{"formula": "Al₂IrRh", "sg": "Fm-3m", "xc": "PET-OMAD-S (machine-learned potential)", "modulus of rigidity (Hill average) [GPa]": 105.3, "polycrystalline Young's modulus (Hill) [GPa]": 270.6, "elastic stiffness c11 [GPa]": 321.9, "elastic stiffness c12 [GPa]": 152.6, "elastic stiffness c44 [GPa]": 121.9, "Poisson's ratio (Voigt–Reuss–Hill average)": 0.284}
{"formula": "InAl5P4As2", "sg": "P3m1", "xc": "PET-MAD-S 1.6 (machine-learned potential)", "modulus of rigidity (Hill average) [GPa]": 40.82, "polycrystalline Young's modulus (Hill) [GPa]": 103.2, "elastic stiffness c11 [GPa]": 133.3, "elastic stiffness c12 [GPa]": 45.04, "elastic stiffness c13 [GPa]": 36.69, "elastic stiffness c33 [GPa]": 150.8}
{"formula": "Ti₂CSi", "sg": "Imm2", "xc": "PET-MAD-S 1.6 (machine-learned potential)", "modulus of rigidity (Hill average) [GPa]": 109.8, "polycrystalline Young's modulus (Hill) [GPa]": 274.2, "Poisson's ratio (Voigt–Reuss–Hill average)": 0.248, "longitudinal sound speed in the polycrystalline material [km/s]": 8.418, "polycrystalline shear wave velocity [km/s]": 4.872, "Debye temperature (elastic) [K]": 699.6}
{"formula": "Cu₂PtPd₅", "sg": "I4/mmm", "xc": "PET-OMat-S (machine-learned potential)", "modulus of rigidity (Hill average) [GPa]": 53.34, "polycrystalline Young's modulus (Hill) [GPa]": 144.9, "ω_max(Γ) of the simulation cell [cm-1]": 222.8, "ΔE_mix vs. P4/mmm Pt₃Cu and P4/mmm Pd₃Cu [meV per atom]": -11.76, "Poisson's ratio (Voigt–Reuss–Hill average)": 0.359, "longitudinal sound speed in the polycrystalline material [km/s]": 4.443}
{"formula": "In₃ZnCa₂", "sg": "Cm", "xc": "SevenNet-0 (machine-learned potential)", "modulus of rigidity (Hill average) [GPa]": 9.32, "polycrystalline Young's modulus (Hill) [GPa]": 25.84, "Poisson's ratio (Voigt–Reuss–Hill average)": 0.387, "longitudinal sound speed in the polycrystalline material [km/s]": 3.096, "polycrystalline shear wave velocity [km/s]": 1.331, "Debye temperature (elastic) [K]": 151.5}
{"formula": "CuHfY", "sg": "P4/nmm", "xc": "GGA-PBEsol", "modulus of rigidity (Hill average) [GPa]": 34.80, "polycrystalline Young's modulus (Hill) [GPa]": 91.69, "elastic stiffness c11 [GPa]": 122.5, "elastic stiffness c12 [GPa]": 47.07, "elastic stiffness c13 [GPa]": 69.40, "elastic stiffness c33 [GPa]": 148.6}
{"formula": "PtHfSi", "sg": "P-62m", "xc": "PET-OMAD-S (machine-learned potential)", "modulus of rigidity (Hill average) [GPa]": 74.90, "polycrystalline Young's modulus (Hill) [GPa]": 197.6, "relative total energy (Pnma phase taken as zero) [meV per atom]": 68.10, "Poisson's ratio (Voigt–Reuss–Hill average)": 0.319, "longitudinal sound speed in the polycrystalline material [km/s]": 4.484, "polycrystalline shear wave velocity [km/s]": 2.312}
{"formula": "Ni₅Sb", "sg": "Cmmm", "xc": "PET-OMat-S (machine-learned potential)", "modulus of rigidity (Hill average) [GPa]": 64.00, "polycrystalline Young's modulus (Hill) [GPa]": 171.8, "Poisson's ratio (Voigt–Reuss–Hill average)": 0.342, "longitudinal sound speed in the polycrystalline material [km/s]": 5.306, "polycrystalline shear wave velocity [km/s]": 2.600, "Debye temperature (elastic) [K]": 378.3}
{"formula": "Y₆C₃SeS₂", "sg": "C2/m", "xc": "SevenNet-l3i5 (machine-learned potential)", "modulus of rigidity (Hill average) [GPa]": 63.63, "polycrystalline Young's modulus (Hill) [GPa]": 158.6, "ω_max(Γ) of the simulation cell [cm-1]": 422.3, "ΔE_mix vs. R-3m Y₂CS and R-3m Y₂CSe [meV per atom]": 6.759, "Poisson's ratio (Voigt–Reuss–Hill average)": 0.246, "longitudinal sound speed in the polycrystalline material [km/s]": 6.098}
{"formula": "InY₂CaC", "sg": "P4/mmm", "xc": "SevenNet-0 (machine-learned potential)", "modulus of rigidity (Hill average) [GPa]": 34.59, "polycrystalline Young's modulus (Hill) [GPa]": 88.35, "elastic stiffness c11 [GPa]": 136.4, "elastic stiffness c12 [GPa]": 51.76, "elastic stiffness c13 [GPa]": 36.04, "elastic stiffness c33 [GPa]": 90.75}
{"formula": "Sc₂LaCs₃S₆", "sg": "Cm", "xc": "GGA-PBEsol", "modulus of rigidity (Hill average) [GPa]": 23.85, "polycrystalline Young's modulus (Hill) [GPa]": 60.85, "ω_max(Γ) of the simulation cell [cm-1]": 285.2, "ΔE_mix vs. R3m CsScS₂ and R3m CsLaS₂ [meV per atom]": 17.96, "Poisson's ratio (Voigt–Reuss–Hill average)": 0.276, "longitudinal sound speed in the polycrystalline material [km/s]": 4.286}
{"formula": "Ta2NbWS6", "sg": "R3", "xc": "PET-OMAD-S (machine-learned potential)", "modulus of rigidity (Hill average) [GPa]": 79.62, "polycrystalline Young's modulus (Hill) [GPa]": 202.0, "elastic stiffness c11 [GPa]": 199.2, "elastic stiffness c12 [GPa]": 93.91, "elastic stiffness c13 [GPa]": 116.2, "elastic stiffness c33 [GPa]": 287.9}
{"formula": "ordered Cd₀.₆Hg₀.₄S₀.₂Te₀.₈", "sg": "R3m", "xc": "PET-OMAD-S+D3(BJ) (machine-learned potential)", "modulus of rigidity (Hill average) [GPa]": 12.24, "polycrystalline Young's modulus (Hill) [GPa]": 33.86, "elastic stiffness c11 [GPa]": 69.24, "elastic stiffness c12 [GPa]": 39.04, "elastic stiffness c13 [GPa]": 35.76, "elastic stiffness c33 [GPa]": 73.19}
{"formula": "CaGeF6", "sg": "Fm-3m", "xc": "SevenNet-0 (machine-learned potential)", "modulus of rigidity (Hill average) [GPa]": 23.13, "polycrystalline Young's modulus (Hill) [GPa]": 61.00, "relative total energy (R-3 phase taken as zero) [meV per atom]": 6.16, "Poisson's ratio (Voigt–Reuss–Hill average)": 0.318}
{"formula": "ordered Mg₀.₂Hg₀.₄Zn₀.₄Se", "sg": "I-4m2", "xc": "PET-MAD-S 1.6 (machine-learned potential)", "modulus of rigidity (Hill average) [GPa]": 19.88, "polycrystalline Young's modulus (Hill) [GPa]": 52.93, "elastic stiffness c11 [GPa]": 82.85, "elastic stiffness c12 [GPa]": 27.03, "elastic stiffness c13 [GPa]": 44.57, "elastic stiffness c33 [GPa]": 72.28}
{"formula": "CaZrO3", "sg": "R3c", "xc": "rigid-ion Morse (force field)", "modulus of rigidity (Hill average) [GPa]": 87.66, "polycrystalline Young's modulus (Hill) [GPa]": 227.0, "elastic stiffness c11 [GPa]": 314.6, "elastic stiffness c12 [GPa]": 138.1, "elastic stiffness c13 [GPa]": 137.2, "elastic stiffness c33 [GPa]": 227.4, "experimental value": "CaZrO3 (Pnma): Young's modulus 180 GPa (ceramic)"}
{"formula": "Ti2Au3Ag", "sg": "P4mm", "xc": "PET-OMat-S (machine-learned potential)", "modulus of rigidity (Hill average) [GPa]": 34.16, "polycrystalline Young's modulus (Hill) [GPa]": 94.70, "elastic stiffness c11 [GPa]": 152.3, "elastic stiffness c12 [GPa]": 148.5, "elastic stiffness c13 [GPa]": 101.3, "elastic stiffness c33 [GPa]": 247.9}
{"formula": "ordered Cd₀.₅Hg₀.₅Se₀.₅Te₀.₅", "sg": "P3m1", "xc": "Stillinger-Weber (force field)", "modulus of rigidity (Hill average) [GPa]": 19.75, "polycrystalline Young's modulus (Hill) [GPa]": 51.94, "elastic stiffness c11 [GPa]": 74.54, "elastic stiffness c12 [GPa]": 34.35, "elastic stiffness c13 [GPa]": 31.31, "elastic stiffness c33 [GPa]": 78.43}
{"formula": "AlMo₅", "sg": "Cmmm", "xc": "EAM (force field)", "modulus of rigidity (Hill average) [GPa]": 90.99, "polycrystalline Young's modulus (Hill) [GPa]": 236.7, "Poisson's ratio (Voigt–Reuss–Hill average)": 0.301, "longitudinal sound speed in the polycrystalline material [km/s]": 6.019, "polycrystalline shear wave velocity [km/s]": 3.214, "Debye temperature (elastic) [K]": 424.9}
{"formula": "ZrIn₃Y₃Te₈", "sg": "R-3m", "xc": "PET-OMAD-S (machine-learned potential)", "modulus of rigidity (Hill average) [GPa]": 21.93, "polycrystalline Young's modulus (Hill) [GPa]": 51.86, "elastic stiffness c11 [GPa]": 57.10, "elastic stiffness c12 [GPa]": 10.89, "elastic stiffness c13 [GPa]": 15.80, "elastic stiffness c33 [GPa]": 46.20}
{"formula": "Hg3S2Se", "sg": "Pmn21", "xc": "PET-OMAD-S (machine-learned potential)", "modulus of rigidity (Hill average) [GPa]": 13.77, "polycrystalline Young's modulus (Hill) [GPa]": 38.11, "Poisson's ratio (Voigt–Reuss–Hill average)": 0.383, "longitudinal sound speed in the polycrystalline material [km/s]": 3.056, "polycrystalline shear wave velocity [km/s]": 1.329, "Debye temperature (elastic) [K]": 150.0}
{"formula": "Zr₂FeLiO₆", "sg": "R3", "xc": "GGA-PBEsol", "modulus of rigidity (Hill average) [GPa]": 56.11, "polycrystalline Young's modulus (Hill) [GPa]": 147.8, "elastic stiffness c11 [GPa]": 245.8, "elastic stiffness c12 [GPa]": 121.3, "elastic stiffness c13 [GPa]": 72.06, "elastic stiffness c33 [GPa]": 203.9}
{"formula": "Zn₃S₂Te", "sg": "I-4m2", "xc": "GGA-PBEsol", "modulus of rigidity (Hill average) [GPa]": 29.24, "polycrystalline Young's modulus (Hill) [GPa]": 76.59, "elastic stiffness c11 [GPa]": 116.9, "elastic stiffness c12 [GPa]": 32.22, "elastic stiffness c13 [GPa]": 54.39}
{"formula": "AuSr₂", "sg": "Fm-3m", "xc": "SevenNet-0 (machine-learned potential)", "modulus of rigidity (Hill average) [GPa]": 8.58, "polycrystalline Young's modulus (Hill) [GPa]": 22.96, "elastic stiffness c11 [GPa]": 49.31, "elastic stiffness c12 [GPa]": 10.88, "elastic stiffness c44 [GPa]": 4.65, "Poisson's ratio (Voigt–Reuss–Hill average)": 0.339}
{"formula": "Au₂CaGeS₄", "sg": "I222", "xc": "PET-OMat-S (machine-learned potential)", "modulus of rigidity (Hill average) [GPa]": 6.06, "polycrystalline Young's modulus (Hill) [GPa]": 15.72, "Poisson's ratio (Voigt–Reuss–Hill average)": 0.297, "longitudinal sound speed in the polycrystalline material [km/s]": 2.031, "polycrystalline shear wave velocity [km/s]": 1.091, "Debye temperature (elastic) [K]": 122.6}
{"formula": "Ga₂PdLaSi", "sg": "Imm2", "xc": "PET-OMat-S (machine-learned potential)", "modulus of rigidity (Hill average) [GPa]": 25.71, "polycrystalline Young's modulus (Hill) [GPa]": 70.49, "Poisson's ratio (Voigt–Reuss–Hill average)": 0.371, "longitudinal sound speed in the polycrystalline material [km/s]": 4.200, "polycrystalline shear wave velocity [km/s]": 1.902, "Debye temperature (elastic) [K]": 238.1}
{"formula": "InAu₂Mg₄", "sg": "R-3m", "xc": "PET-MAD-S 1.6 (machine-learned potential)", "modulus of rigidity (Hill average) [GPa]": 19.26, "polycrystalline Young's modulus (Hill) [GPa]": 52.42, "elastic stiffness c11 [GPa]": 100.2, "elastic stiffness c12 [GPa]": 62.75, "elastic stiffness c13 [GPa]": 38.39, "elastic stiffness c33 [GPa]": 90.55}
{"formula": "Sr2GaAuN", "sg": "P4/mmm", "xc": "PET-OMat-S (machine-learned potential)", "modulus of rigidity (Hill average) [GPa]": 23.27, "polycrystalline Young's modulus (Hill) [GPa]": 59.60, "elastic stiffness c11 [GPa]": 85.07, "elastic stiffness c12 [GPa]": 22.86, "elastic stiffness c13 [GPa]": 26.52, "elastic stiffness c33 [GPa]": 85.76}
{"formula": "InZn₂Sc", "sg": "P4/mmm", "xc": "PET-OMat-S (machine-learned potential)", "modulus of rigidity (Hill average) [GPa]": 29.41, "polycrystalline Young's modulus (Hill) [GPa]": 77.28, "elastic stiffness c11 [GPa]": 107.2, "elastic stiffness c12 [GPa]": 33.88, "elastic stiffness c13 [GPa]": 64.70, "elastic stiffness c33 [GPa]": 82.32}
{"formula": "BiTlMg", "sg": "F-43m", "xc": "GGA-PBEsol", "modulus of rigidity (Hill average) [GPa]": 16.84, "polycrystalline Young's modulus (Hill) [GPa]": 43.99, "elastic stiffness c11 [GPa]": 73.96, "elastic stiffness c12 [GPa]": 19.82, "elastic stiffness c44 [GPa]": 12.13}
{"formula": "Sn₂CuCa₃", "sg": "P4/mmm", "xc": "SevenNet-l3i5 (machine-learned potential)", "modulus of rigidity (Hill average) [GPa]": 11.51, "polycrystalline Young's modulus (Hill) [GPa]": 31.34, "elastic stiffness c11 [GPa]": 54.80, "elastic stiffness c12 [GPa]": 18.65, "elastic stiffness c13 [GPa]": 36.62, "elastic stiffness c33 [GPa]": 52.41}
{"formula": "Hf4Al2SiGe3", "sg": "Cm", "xc": "PET-OMAD-S (machine-learned potential)", "modulus of rigidity (Hill average) [GPa]": 64.64, "polycrystalline Young's modulus (Hill) [GPa]": 165.0, "ω_max(Γ) of the simulation cell [cm-1]": 410.2, "ΔE_mix vs. Immm Hf₂AlSi₂ and Immm Hf₂AlGe₂ [meV per atom]": 3.111, "Poisson's ratio (Voigt–Reuss–Hill average)": 0.276, "longitudinal sound speed in the polycrystalline material [km/s]": 4.616}